Computed values

MS1 gives Fe8InGaAl6 [Fmmm, #69] (remark: doubtful: the cells may be in different spin or electronic states, so their differences needn't come from the stated change) a density of states within about 0.4 eV of the Fermi level of 0.471 states/eV per atom, a spin polarisation near the Fermi level of -42.98 % and a largest spin moment on one atom of 1.116 μB. HSE12s gives Ge substituting for C in RuCo2AlC [P4/mmm] (25% Ge) a density of states within about 0.4 eV of the Fermi level of 0.268 states/eV per atom, a spin polarisation near the Fermi level of 8.18 %, a net spin moment of the cell of 11.29 μB and a largest spin moment on one atom of 1.876 μB. r²SCAN gives a gallium atom occupying a germanium lattice site (site 2 of 3) in ZrMn6Ge6 [P6/mmm, #191] (16.7% Ga) a density of states within about 0.4 eV of the Fermi level of 0.407 states/eV per atom, a spin polarisation near the Fermi level of -3.84 %, a net spin moment of the cell of 12.46 μB and a largest spin moment on one atom of 2.353 μB. LDA predicts that the neutral vacancy (11-fold site) in Mn (manganese) [Cmcm, #63] (24-atom cell) has a density of states within about 0.4 eV of the Fermi level of 1.415 states/eV per atom, a net spin moment of the cell of 0.002 μB and a largest spin moment on one atom of 0.004 μB. r²SCAN predicts that Fe6NiPtB8 [C2, #5] has a density of states within about 0.4 eV of the Fermi level of 0.472 states/eV per atom, a spin polarisation near the Fermi level of -39.65 % and a largest spin moment on one atom of 1.719 μB. r2SCAN+rVV10 predicts that a neutral zirconium antisite on the silver site in Zr5Ag [P4/mmm, #123] (24-atom cell) has a density of states within about 0.4 eV of the Fermi level of 1.180 states/eV per atom. r²SCAN predicts that a neutral titanium vacancy (site 1 of 3) in Ti5Ru4Zn [P4/mmm, #123] (40-atom cell) has a density of states within about 0.4 eV of the Fermi level of 0.417 states/eV per atom. r2SCAN+rVV10 predicts that a substitutional iridium dopant in hcp cobalt [P6_3/mmc, #194] (1 in 36) has a density of states within about 0.4 eV of the Fermi level of 0.818 states/eV per atom, a spin polarisation near the Fermi level of -66.10 %, a net spin moment of the cell of 60.88 μB and a largest spin moment on one atom of 1.834 μB. r²SCAN predicts that Sc2CrC2 [C2/m] has a density of states within about 0.4 eV of the Fermi level of 0.556 states/eV per atom. SOGGA gives RuPtNi3Al3 [Amm2, #38] a density of states within about 0.4 eV of the Fermi level of 0.608 states/eV per atom. r²SCAN gives Fe6Co [R-3m, #166] a density of states within about 0.4 eV of the Fermi level of 0.585 states/eV per atom, a spin polarisation near the Fermi level of -40.40 % and a largest spin moment on one atom of 2.707 μB. SG4 predicts that a sodium atom occupying a silicon lattice site in Ti3C2Si [P6_3/mmc, #194] (1 in 8) has a density of states within about 0.4 eV of the Fermi level of 0.372 states/eV per atom. HSE gives a neutral antimony antisite on the indium site (site 2 of 4) in In6AsSb5 [Amm2, #38] (24-atom cell) (remark: doubtful) a density of states within about 0.4 eV of the Fermi level of 0.296 states/eV per atom. r²SCAN predicts that a copper atom occupying a gold lattice site in AuAg2 [Immm, #71] (1 in 9) has a density of states within about 0.4 eV of the Fermi level of 0.269 states/eV per atom. HSE predicts that a neutral copper vacancy in Ag7Cu [I4/mmm, #139] (32-atom cell) has a density of states within about 0.4 eV of the Fermi level of 0.238 states/eV per atom. GGA-PBEsol gives an indium atom occupying a gallium lattice site (next to 4 N) in Ga2AlN2P [P3m1, #156] (1 in 8) a density of states within about 0.4 eV of the Fermi level of 0.086 states/eV per atom. vdW-DF3-opt1 gives a tantalum atom occupying a titanium lattice site in 1T-titanium ditelluride (1 in 9) a density of states within about 0.4 eV of the Fermi level of 0.548 states/eV per atom. rVV10 predicts that a scandium atom occupying a zirconium lattice site (site 1 of 2) in HfZr2TiSe8 [P3m1, #156] (1 in 8) has a density of states within about 0.4 eV of the Fermi level of 0.232 states/eV per atom. vdW-DF3-opt2 gives Zr2Si (dizirconium silicide) [I4/mcm, #140] a density of states within about 0.4 eV of the Fermi level of 0.619 states/eV per atom. r²SCAN predicts that a neutral aluminum vacancy in Y4Zn3Al [Pmmm, #47] (32-atom cell) has a density of states within about 0.4 eV of the Fermi level of 0.757 states/eV per atom. rev-vdW-DF2 predicts that an arsenic atom occupying a nitrogen lattice site in TaMoN [P4/nmm, #129] (25% As) has a density of states within about 0.4 eV of the Fermi level of 0.428 states/eV per atom. GGA-PBEsol predicts that a neutral silicon vacancy in Ti3VSi2Ge2 [Pmmm, #47] (32-atom cell) has a density of states within about 0.4 eV of the Fermi level of 0.755 states/eV per atom. r²SCAN predicts that As substituting for Sn (site 3 of 3) in AuCuSn2 [P-1] (1 in 12) has a density of states within about 0.4 eV of the Fermi level of 0.355 states/eV per atom. MGGAC gives MgPd5Ga2 [I4/mmm, #139] a density of states within about 0.4 eV of the Fermi level of 0.258 states/eV per atom.